Si3N4 on the polar faces of Al0.25Ga0.75N, Si atom (bonded to 3 N at 1.74 to 1.82 Å and 1 Si at 2.44 Å; 1.8 Å from the defect's centre; 4.6 Å into the amorphous Si3N4 from the interface at the metal face (0001) of Al0.25Ga0.75N) at an N vacancy (charge +1; 5.3 Å into the amorphous Si3N4 from the interface at the N face (000-1) of Al0.25Ga0.75N) in a stack by PBEsol ΔSCF on HSE06 geometries (remark: atoms' shifts narrowly missed their lab check; one small model of the interface; includes a wider rearrangement of the stack; the frozen core made Si's shifts 12% too large in test molecules) -> EB − ⟨EB⟩ for Si 2p (average taken inside the amorphous Si3N4 without the defect) -0.68 eV, Si 2p binding energy shift due to initial-state effects, relative to the line averaged over the interior of the amorphous Si3N4 before the defect is introduced -0.25 eV, screening contribution to the Si 2p binding-energy shift with respect to the average inside the a-Si3N4 without the defect -0.43 eV
non-crystalline Hf0.5Zr0.5O2 layer over a non-crystalline SiO2 underlayer, Si atom (bonded to 3 O at 1.53 to 1.55 Å; 2.0 Å from the defect's centre; 3.5 Å into the amorphous SiO2 from the interface) at an O vacancy (charge +2; 3.1 Å into the amorphous SiO2 from the interface) in a stack by r2SCAN ΔSCF on HSE06 geometries (remark: atoms' shifts narrowly missed their lab check; one small model of the interface; includes a wider rearrangement of the stack; a final state kept from drawing electrons into an empty level; the frozen core made Si's shifts 12% too large in test molecules) -> ΔBE (Si 2p, same atom, with defect minus without) 1.94 eV
monoclinic ZrO2 (P21/c), Si on Zr's site next to Ti on Zr's site, charge 0, atom: Si with 4 O at 1.64 to 1.71 Å and 1 Ti at 2.87 Å, part of the defect by HSE06 ΔSCF on r2SCAN geometries (remark: such values missed their lab check; the frozen core may make Si's shifts 10 to 20% too large) -> Si 2p XPS chemical shift vs. Si on the Zr site (q = 0) -0.09 eV
4H-silicon carbide, Rh at an interstitial site (Rh_i), 4H polytype, charge -1, atom: Si with 4 C at 1.86 to 2.00 Å and 1 Rh at 2.29 Å, 2.3 Å from the defect by PBEsol ΔSCF on r2SCAN geometries (remark: such values missed their lab check; the frozen core may make Si's shifts 10 to 20% too large) -> Si 2p binding energy shift with respect to the corresponding site in the pristine bulk -0.45 eV, Si 2p BE shift referenced to the mean over Si sites in the pristine host -0.43 eV
pseudomorphic Si0.5Ge0.5 on Si(001), Si atom (bonded to 3 Si at 2.33 to 2.35 Å and 1 Ge at 2.38 Å; 3.0 Å from the defect's centre; 0.7 Å into the Si0.5Ge0.5 from the interface) at interstitial H (charge +1; at the interface) in a stack by r2SCAN ΔSCF on HSE06 geometries (remark: atoms' shifts narrowly missed their lab check; one small model of the interface; the frozen core made Si's shifts 12% too large in test molecules) -> ΔBE (Si 2p, same atom, with defect minus without) 0.32 eV
atomistic model 2 of the all-amorphous SiO2-on-InGaZnO4 stack, Si atom (bonded to 4 O at 1.59 to 1.68 Å; 2.8 Å from the defect's centre; 3.6 Å into the amorphous SiO2 from the interface) at an O vacancy (charge +2; 2.9 Å into the amorphous SiO2 from the interface) in a stack by PBEsol ΔSCF on HSE06 geometries (remark: atoms' shifts narrowly missed their lab check; one small model of the interface; includes a wider rearrangement of the stack; atoms move off their sites; the frozen core made Si's shifts 12% too large in test molecules) -> EB − ⟨EB⟩ for Si 2p (average taken inside the amorphous SiO2 without the defect) 0.89 eV, Si 2p binding energy shift due to initial-state effects, relative to the line averaged over the interior of the amorphous SiO2 before the defect is introduced 1.09 eV, screening contribution to the Si 2p binding-energy shift with respect to the average inside the a-SiO2 without the defect -0.20 eV
SiO2 on polar 4H-SiC surfaces, Si atom (bonded to 3 C at 1.94 to 1.96 Å and 1 Si at 2.59 Å; 1.6 Å from the defect's centre; 0.5 Å into the 4H-SiC from the interface at the Si face (0001) of 4H-SiC) at an O vacancy with added F (charge -1; 0.8 Å into the amorphous SiO2 from the interface at the Si face (0001) of 4H-SiC) in a stack by r2SCAN ΔSCF on HSE06 geometries (remark: atoms' shifts narrowly missed their lab check; one small model of the interface; the passivant doesn't stay bonded at the defect; the frozen core made Si's shifts 12% too large in test molecules) -> Si 2p core-level shift relative to the mean binding energy inside defect-free 4H-SiC -0.36 eV
Si4O5N2 on Si(001), Si atom (bonded to 1 O at 1.64 Å and 3 Si at 2.36 to 2.48 Å; 2.5 Å from the defect's centre; 1.1 Å into the Si from the interface) at a regular Si-Si bond with added F (charge -1; 1.0 Å into the Si from the interface) in a stack by HSE06 ΔSCF (remark: atoms' shifts narrowly missed their lab check; one small model of the interface; atoms move off their sites; a bond of the stack has broken; the frozen core made Si's shifts 12% too large in test molecules) -> ΔBE (Si 2p, same atom, with defect minus without) -0.55 eV
HfO2/SiO2 on strained Si0.75Ge0.25(001) lattice-matched in plane to Si, Si atom (bonded to 1 H at 1.47 Å, 2 Si at 2.34 to 2.35 Å and 1 Ge at 2.38 Å; bonded to the added H; 4.6 Å into the Si0.75Ge0.25 from the Si0.75Ge0.25/SiO2 interface at the channel's upper face) at a Si vacancy with added 4 H (charge 0; 3.0 Å into the Si0.75Ge0.25 from the Si0.75Ge0.25/SiO2 interface at the channel's upper face) in a stack by r2SCAN ΔSCF on HSE06 geometries (remark: atoms' shifts narrowly missed their lab check; one small model of the interface; the alloy is an ordered stand-in; the frozen core made Si's shifts 12% too large in test molecules) -> ΔEB(Si 2p) with respect to the mean EB inside the Si0.75Ge0.25 without the defect -0.01 eV
Si3N4 on polar-face GaN, Si atom (bonded to 4 N at 1.71 to 1.78 Å; 3.4 Å from the defect's centre; 3.2 Å into the amorphous Si3N4 from the interface at the N face (000-1) of GaN) at an N vacancy (charge +3; 4.0 Å into the amorphous Si3N4 from the interface at the N face (000-1) of GaN) in a stack by r2SCAN ΔSCF on HSE06 geometries (remark: atoms' shifts narrowly missed their lab check; one small model of the interface; the frozen core made Si's shifts 12% too large in test molecules) -> EB − ⟨EB⟩ for Si 2p (average taken inside the amorphous Si3N4 without the defect) 1.03 eV
SiO2 on polar-face GaN, Si atom (bonded to 3 O at 1.58 to 1.60 Å and 1 F at 1.68 Å; bonded to the added F; 2.0 Å into the amorphous SiO2 from the interface at the Ga face (0001) of GaN) at an O vacancy with added F (charge +1; 1.0 Å into the amorphous SiO2 from the interface at the Ga face (0001) of GaN) in a stack by HSE06 ΔSCF (remark: atoms' shifts narrowly missed their lab check; one small model of the interface; the frozen core made Si's shifts 12% too large in test molecules) -> EB − ⟨EB⟩ for Si 2p (average taken inside the amorphous SiO2 without the defect) 0.72 eV
SiO2/Si(111), Si atom (bonded to 4 Si at 2.31 to 2.35 Å; 4.0 Å from the defect's centre; 4.2 Å into the Si from the interface) at a Si vacancy (charge -1; spin moment 1 μB; 0.9 Å into the Si from the interface) in a stack by PBEsol ΔSCF on HSE06 geometries (remark: atoms' shifts narrowly missed their lab check; one small model of the interface; the mean of any spin-split line; the carrier is trapped on other atoms nearby; the frozen core made Si's shifts 12% too large in test molecules; not converged with the cell's size) -> ΔBE (Si 2p, same atom, with defect minus without) -0.46 eV
amorphous SiO2 between TiN(001) electrodes with 1.7 more O per nm², Si atom (bonded to 3 O at 1.62 to 1.68 Å and 1 Si at 2.46 Å; 1.4 Å from the defect's centre; 3.5 Å into the amorphous SiO2 from the electrode's outer plane) at an O vacancy (3.9 Å into the amorphous SiO2 from the electrode's outer plane) in a stack by r2SCAN ΔSCF (remark: atoms' shifts narrowly missed their lab check; one small model of the interface; the frozen core made Si's shifts 12% too large in test molecules) -> ΔBE (Si 2p, same atom, with defect minus without) -0.74 eV
Si3N4/Si(001), Si atom (bonded to 3 Si at 2.33 to 2.38 Å; 2.3 Å from the defect's centre; 2.6 Å into the Si from the interface) at interstitial H (charge -1; 1.0 Å into the Si from the interface) in a stack by r2SCAN ΔSCF on HSE06 geometries (remark: atoms' shifts narrowly missed their lab check; one small model of the interface; the frozen core made Si's shifts 12% too large in test molecules) -> Si 2p CLS vs. the average BE inside defect-free Si -1.22 eV
alpha-alumina (R-3c, no. 167), Si on the Al site paired with Zr on the Al site (Si_Al–Zr_Al), charge 0, atom: Si with 3 O at 1.72 Å, part of the defect by r2SCAN ΔSCF (remark: such values missed their lab check; the frozen core may make Si's shifts 10 to 20% too large) -> Si 2p XPS chemical shift vs. Si on the Al site (q = +1) -3.02 eV, initial-state contribution to the Si 2p core-level shift relative to substitutional Si on the Al site in charge state +1 -2.76 eV, final-state contribution to the Si 2p core-level shift relative to Si on the Al site in charge state +1 -0.26 eV
Si0.5Ge0.5(001)/SiO2 heterostructure with the Si0.5Ge0.5 epitaxially strained to Si, Si atom (bonded to 3 O at 1.63 to 1.66 Å and 1 Si at 2.56 Å; 1.4 Å from the defect's centre; 3.2 Å into the amorphous SiO2 from the interface) at an O vacancy (charge 0; 2.2 Å into the amorphous SiO2 from the interface) in a stack by r2SCAN ΔSCF on HSE06 geometries (remark: atoms' shifts narrowly missed their lab check; one small model of the interface; the alloy is an ordered stand-in; the frozen core made Si's shifts 12% too large in test molecules; includes this model's interface dipole) -> ΔEB(Si 2p) with respect to the mean EB inside the Si0.5Ge0.5 without the defect 3.74 eV
HfO2/SiO2 on a (001)-oriented silicon substrate, Si atom (bonded to 3 Si at 2.34 to 2.40 Å and 1 Al at 2.38 Å; bonded to the added Al; 1.7 Å into the Si from the Si/SiO2 interface at the channel's upper face) at a Si dangling bond (backed by two Si and one O) with Al in place of the Si (charge 0; 0.7 Å into the Si from the Si/SiO2 interface at the channel's upper face) in a stack by r2SCAN ΔSCF on HSE06 geometries (remark: atoms' shifts narrowly missed their lab check; one small model of the interface; the frozen core made Si's shifts 12% too large in test molecules) -> Si 2p CLS vs. the average BE inside defect-free Si -0.40 eV
cubic yttrium oxide (Ia-3, no. 206), N on the O site paired with Si on the Y site (N_O–Si_Y), charge +2, on the Y site with 6 O at 2.25 to 2.33 Å, atom: Si with 3 O at 1.67 to 1.68 Å and 1 N at 1.74 Å, part of the defect by HSE06 ΔSCF on r2SCAN geometries (remark: such values missed their lab check; the frozen core may make Si's shifts 10 to 20% too large) -> Si 2p XPS chemical shift vs. Si on the Y site (q = +1) -0.11 eV
SiO2 on polar-face Al0.25Ga0.75N, added Si atom (bonded to 4 N at 1.72 to 1.97 Å; 1.6 Å into the Al0.25Ga0.75N from the interface at the metal face (0001) of Al0.25Ga0.75N) at a Ga dangling bond (backed by three N) with Si in place of the Ga (charge +2; 1.6 Å into the Al0.25Ga0.75N from the interface at the metal face (0001) of Al0.25Ga0.75N) in a stack by PBEsol ΔSCF on HSE06 geometries (remark: atoms' shifts narrowly missed their lab check; one small model of the interface; the frozen core made Si's shifts 12% too large in test molecules; includes this model's interface dipole) -> EB − ⟨EB⟩ for Si 2p (average taken inside the amorphous SiO2 without the defect) 0.54 eV, Si 2p binding energy shift due to initial-state effects, relative to the line averaged over the interior of the amorphous SiO2 before the defect is introduced 1.79 eV, screening contribution to the Si 2p binding-energy shift with respect to the average inside the a-SiO2 without the defect -1.25 eV
zinc-blende GaP (F-43m), Si on Ga's site next to Si on Ga's site, charge 0, atom: Si with 3 P at 2.25 to 2.26 Å and 1 Si at 2.54 Å, part of the defect by PBEsol ΔSCF on r2SCAN geometries (remark: such values missed their lab check; one k-point can split like atoms by about 0.3 eV; the frozen core may make Si's shifts 10 to 20% too large) -> Si 2p XPS chemical shift vs. Si on the Ga site (q = +1) -1.24 eV
m-HfO2(001)/a-SiO2 heterostructure, Si atom (bonded to 3 O at 1.61 to 1.67 Å and 1 Si at 2.38 Å; 1.4 Å from the defect's centre; 0.9 Å into the amorphous SiO2 from the interface) at an O vacancy (charge 0; 1.9 Å into the amorphous SiO2 from the interface) in a stack by r2SCAN ΔSCF on HSE06 geometries (remark: atoms' shifts narrowly missed their lab check; one small model of the interface; the frozen core made Si's shifts 12% too large in test molecules) -> ΔBE (Si 2p, same atom, with defect minus without) -0.59 eV
zinc-blende GaAs (F-43m), Cu on Ga's site next to Si on Ga's site, charge -1, atom: Si with 4 As at 2.37 to 2.41 Å, part of the defect by HSE06 ΔSCF on r2SCAN geometries (remark: such values missed their lab check; one k-point can split like atoms by about 0.3 eV; the frozen core may make Si's shifts 10 to 20% too large) -> Si 2p XPS chemical shift vs. Si on the Ga site (q = +1) -0.60 eV
HfO2/Si(001), Si atom (bonded to 1 H at 1.51 Å, 1 O at 1.65 Å and 2 Si at 2.39 to 2.42 Å; bonded to the added H; 0.1 Å into the Si from the interface) at an O vacancy with added 2 H (charge 0; at the interface) in a stack by HSE06 ΔSCF (remark: atoms' shifts narrowly missed their lab check; one small model of the interface; the frozen core made Si's shifts 12% too large in test molecules) -> ΔBE (Si 2p, same atom, with defect minus without) -0.60 eV
Si0.75Ge0.25(001)/SiO2 heterostructure with the Si0.75Ge0.25 epitaxially strained to Si, Si atom (bonded to 3 Si at 2.34 to 2.36 Å and 1 Ge at 2.37 Å; 4.9 Å from the defect's centre; 7.6 Å into the Si0.75Ge0.25 from the interface) at interstitial H (charge +1; 6.8 Å into the Si0.75Ge0.25 from the interface) in a stack by PBEsol ΔSCF on HSE06 geometries (remark: atoms' shifts narrowly missed their lab check; one small model of the interface; the alloy is an ordered stand-in; the frozen core made Si's shifts 12% too large in test molecules) -> ΔBE (Si 2p, same atom, with defect minus without) 0.21 eV, initial-state Si 2p binding energy shift relative to the same atom in the defect-free structure 0.22 eV, core-hole screening contribution to the Si 2p shift with respect to the same atom in the absence of the defect -0.01 eV